Crystal & Symmetry & Case & Method & Remark & Result \\
\hline
1T-HfS2 & P-3m1 & C on Hf's site, with the pure elements as reservoirs & r2SCAN+rVV10 with HSE06 band edges & not checked against measurements & ΔH$_f$ (E$_F$ = E$_{VBM}$ + E$_g$/2) 8.60 eV; lowest-formation-energy charge state at midgap 0.00 e \\
gaseous Ni(acac) & - & name: (acetylacetonato)nickel & binary-encounter-Bethe (BEB) theory on G0W0 levels//ωB97X-D3(BJ) & not checked against measurements & Maxwellian electron-impact ionization rate coefficient at T$_e$ = 2 eV 7.8e-16 m³/s; Maxwellian electron-impact ionization rate coefficient at T$_e$ = 3 eV 4.9e-15 m³/s; Maxwellian electron-impact ionization rate coefficient at T$_e$ = 5 eV 2.8e-14 m³/s; Maxwellian electron-impact ionization rate coefficient at T$_e$ = 10 eV 1.4e-13 m³/s \\
amorphous InGaZnO4 of low density (5.24 g/cm³) & - & O atom (neighbours Zn at 1.87 Å (which has 3 O), Zn at 1.92 Å (4 O), Zn at 1.92 Å (4 O)), defect-free, quenched sample 8, 1 eV broadening, energy scale calibrated to ZnO's measured peak & r2SCAN with a full core hole & not checked against measurements; a learned potential made the glass & X-ray absorption cross-section σ at O K-edge peak 1 of 4 0.94 Mb; X-ray absorption cross-section σ at the 2nd of 4 O K-edge peaks 0.63 Mb; absolute height of the 3rd of 4 oxygen K-edge absorption peaks 0.63 Mb; σ$_{peak}$ (O K-edge, peak 4 of 4) 0.39 Mb \\
amorphous InGaO_x (In/Ga = 1/1) & - & O atom (bonded to 3 In and 1 Ga; 2.87 Å from the defect) at interstitial H (charge -1; as a hydroxyl; nearest metals In at 2.5 Å, In at 2.5 Å, In at 2.6 Å, In at 2.8 Å and Ga at 3.0 Å) & LAK on r2SCAN geometries & such values missed their lab check; a learned potential made the glass; metals trap two of the electrons, and in HSE06 such forms are almost never as stable as charge +1; includes a lasting rearrangement of the glass & ¹⁷O C_Q -2.49 MHz \\
bare TiN(100) surface & - & C atom (in C11H10Co2O5; bonded to O and 2 Co) of the adsorbed product of the step CCTBA → CO* + C11H10Co2O5* (CCTBA dissociates at its Co-C bond), coverage 0.86 per nm² & r2SCAN+rVV10 & the product may have lower forms & C–O bond length 1.21 Å; smallest bonded C–Co distance 1.83 Å; distance from C to its farthest bonded Co neighbor 1.89 Å; height z (z = 0 at the top heavy atom of the adsorbate-free surface) 2.6 Å \\
clean Ru(0001) single-crystal surface & - & ordered monolayer of the carboxylic acid C8H8O2 (R-COOH → RCOO* + ½ H2, R = benzyl), 3.17 molecules per nm², 1 per cell & optB88-vdW on rev-vdW-DF2 geometries & not checked against measurements; noisy by about 0.05 eV & substrate workfunction (WF) before SAM deposition 5.32 eV \\
amorphous phase of GeSe$_2$ & - & reaction Ge-Se + HBr → Ge-Br + H-Se of one molecule with one Ge-Se bond, at one 2.36 Å bond picked as typical, with the attacked Ge bonded to 4 Se, and the leaving Se to 2 Ge at an angle of 102° to the bond & transition-state theory on r2SCAN+rVV10 & not checked against measurements; a learned potential made the glass; may be several orders of magnitude too high; no tunnelling or back reaction & log10 rate coefficient (s⁻¹, molecule already at the bond, 25 °C) 5.7; base-10 logarithm of the per-bond reaction rate in s⁻¹ under equilibrium with the gas phase (p = 1 bar, T = 25 °C) -12.7 \\
amorphous In-Zn oxide (In:Zn = 5:1) & - & O atom (bonded to 2 In and 2 Zn; 2.97 Å from the defect) at interstitial H (charge -1; as H on metal; nearest metals Zn at 1.7 Å, In at 2.0 Å, Zn at 2.5 Å, Zn at 3.2 Å and In at 3.3 Å) & r2SCAN meta-GGA & not checked against measurements; a learned potential made the glass; usually not the lowest form at this charge; without the cell's charged background, about 0.2 eV higher per unit of positive charge; with the core hole its sign may differ & initial-state O 1s core-level shift (CLS) from the mean O binding energy in the defect-free film 0.55 eV; initial-state O 1s core-level shift (CLS) from the same atom's binding energy in the pristine structure -0.04 eV \\
an O vacancy in amorphous In-Sn oxide (In:Sn = 5:1) & - & mean over 4 sites with 2 In + 1 Sn around the O site, Fermi level at the conduction band minimum, against ½O2 & HSE06 hybrid DFT & a learned potential made the glass; not checked against measurements & charged-state formation energy (q = +2) 1.63 eV \\
CH$_3$ adsorbate on the aluminum-terminated (110) face of Al$_3$Ta already covered by 17.2 additional aluminum atoms per square nanometer & - & 1.4 nm² cell & rev-vdW-DF2 & the surface itself rearranges & minimum adsorbate–surface C–Al distance 1.99 Å; C–H bond distance in the adsorbate 1.10 Å \\
hydroxylated anatase TiO$_2$(001) surface with 4.7 terminal OH per square nanometre & - & etch step *Ti + *OH + HCl(g) → *Ti-Cl + H2O(g) (HCl turning OH into H2O), 1.28 nm² cell & rev-vdW-DF2//r2SCAN+rVV10 & not checked against measurements; a better way to the gas may need less & ΔE$_{des}$ of the gaseous product 1.49 eV \\
Cl on O's site in amorphous In-Ga-Zn oxide (In:Ga:Zn = 4:1:1) & - & at an O site originally bonded to Ga at 2.00 Å, Zn at 2.07 Å, In at 2.27 Å, In at 2.30 Å, Fermi level at the conduction band minimum, against ½Cl2 and ½O2 & HSE06 hybrid DFT & a learned potential made the glass; not checked against measurements; one site in one model & charged-state formation energy (q = +1) 0.96 eV \\
amorphous In-Ga oxide (In:Ga = 1:5) & - & O atom (bonded to 2 In and 2 Ga; 3.36 Å from the defect) at interstitial H (charge -1; as H on metal; nearest metals Ga at 1.5 Å, In at 2.3 Å, Ga at 2.3 Å, Ga at 3.5 Å and Ga at 3.5 Å) & r2SCAN meta-GGA & not checked against measurements; a learned potential made the glass; usually not the lowest form at this charge; includes a lasting rearrangement of the glass; without the cell's charged background, about 0.2 eV higher per unit of positive charge; with the core hole its sign may differ & initial-state O 1s core-level shift (CLS) from the mean O binding energy in the defect-free film 0.37 eV; initial-state O 1s core-level shift (CLS) from the same atom's binding energy in the pristine structure -0.26 eV \\
S/Mo(110) at a coverage of 10.7 atoms/nm² & - & recoil ejection of S from the surface, kick along the outward normal to the S atom, which has 3 S-Mo bonds to the surface and is outermost, 0.84 nm² cell at 0 K & r2SCAN molecular dynamics & this method missed its lab check on differences between elements' cohesive energies; from the kinematics of one elastic head-on hit from behind, so not a sputtering threshold & minimum incident He ion energy to reach the recoil threshold 13.7 eV; minimum incident Ne ion energy to reach the recoil threshold 5.71 eV; minimum incident Ar ion energy to reach the recoil threshold 5.48 eV; minimum incident Kr ion energy to reach the recoil threshold 6.76 eV; minimum incident Xe ion energy to reach the recoil threshold 8.58 eV; electron beam energy at the knock-on threshold 73.8 keV \\
single V atom on freestanding GaSe monolayer with one Se vacancy in the top Se layer & - & - & rev-vdW-DF2 on r2SCAN+rVV10 geometries & not checked against measurements; a trap on the path costs more to leave; from below, a trap on the path costs more to leave; assumes that the spin changes freely; leaving the opening costs more & ΔE‡ for downward passage through the sheet, relative to the landing site on the upper face 1.03 eV; E$_b$(bottom→top) through the sheet, referenced to the landing site 0.23 eV \\
cubic ordered AlSb$_{0.75}$As$_{0.25}$ & P$\bar{4}$3m & aluminum-site hafnium, an ordered alloy & DD-RSH-CAM & - & Hf–As nearest-neighbour bond length for charge +1 2.63 Å; distance of the Hf atom from the lattice site, charge +1 0.10 Å \\